- Σ87 (11 -7 2)[11-2] symmetric tilt grain boundary in bcc W: DFT (r2SCAN) minimum W-W distance 2.43 Å